{"compound": "orthorhombic antimony(III) selenide", "method": "r2SCAN+rVV10", "Bader partial charge averaged over Sb sites [e]": 0.94, "Bader partial charge averaged over Se sites [e]": -0.63}
{"compound": "Ba3Ag5", "space_group": "Cmcm", "method": "r²SCAN", "Bader partial charge averaged over Ba sites [e]": 1.22, "Bader partial charge averaged over Ag sites [e]": -0.73}